Simulation summary

When the O-O pair (O(i)–O(i)) in alpha-quartz SiO2 in P3221 (charge -1, spin 1/2, about C1 symmetry, nucleus: Si with 5 O at 1.63 to 2.03 Å, 2.03 Å from the atom with the most spin) is calculated with DD-PBE0 on HSE06 geometries (remark: the isotropic part lacks core polarization), the isotropic ²⁹Si hyperfine coupling a is 4.79 MHz and the axial ²⁹Si hyperfine coupling b (A∥ = a + 2b) is -0.85 MHz. We ran r²SCAN on HSE06 geometries on interstitial Zn in diamond cubic Si in Fd-3m (charge +1, spin 1/2, about Td symmetry, nucleus: Si with 4 Si at 2.36 to 2.42 Å and 1 Zn at 2.76 Å, 2.76 Å from the atom with the most spin, mean of 6 alike) (remark: probably depends on the cell's size; the isotropic part lacks core polarization) and found that its isotropic ²⁹Si hyperfine coupling a is -24.8 MHz and its axial ²⁹Si hyperfine coupling b (A∥ = a + 2b) is -0.32 MHz. We ran PBEsol on HSE06 geometries on a carbon–silicon divacancy (VC–VSi) in zinc blende SiC (3C polytype, charge 0, spin 1, about C3v symmetry, nucleus: Si with 4 C at 1.83 to 1.91 Å, 1.83 Å from the atom with the most spin, mean of 3 alike) (remark: the isotropic part lacks core polarization) and found that its isotropic ²⁹Si hyperfine coupling a is 9.35 MHz and its axial ²⁹Si hyperfine coupling b (A∥ = a + 2b) is 0.01 MHz. We ran r²SCAN on HSE06 geometries on a nitrogen–silicon divacancy (VN–VSi) in beta-Si3N4 (charge +1, spin 1, on the N site with 3 Si at a mean 1.73 Å, about C1 symmetry, nucleus: Si with 4 N at 1.71 to 1.74 Å, 3.25 Å from the atom with the most spin, mean of 2 alike) (remark: the isotropic part lacks core polarization) and found that its isotropic ²⁹Si hyperfine coupling a is 14.9 MHz and its axial ²⁹Si hyperfine coupling b (A∥ = a + 2b) is -0.57 MHz. When interstitial C in zinc-blende SiGe in F-43m (an ordered alloy, charge +1, spin 1/2, about C2v symmetry, nucleus: Si with 4 Ge at 2.38 to 2.40 Å, 6.94 Å from the atom with the most spin, mean of 4 alike) is calculated with r²SCAN on HSE06 geometries (remark: sensitive to the k-mesh; the isotropic part lacks core polarization), the isotropic ²⁹Si hyperfine coupling a is -4.50 MHz and the axial ²⁹Si hyperfine coupling b (A∥ = a + 2b) is -0.14 MHz. We ran PBEsol on HSE06 geometries on an oxygen–silicon divacancy (VO–VSi) in sinoite (Si2N2O) (charge 0, spin 1, about C1 symmetry, nucleus: Si with 1 O at 1.62 Å and 3 N at 1.70 to 1.74 Å, 3.4 Å from the atom with the most spin) (remark: the ground state is unsure; the isotropic part lacks core polarization) and found that its isotropic ²⁹Si hyperfine coupling a is 14.0 MHz and its axial ²⁹Si hyperfine coupling b (A∥ = a + 2b) is -0.73 MHz.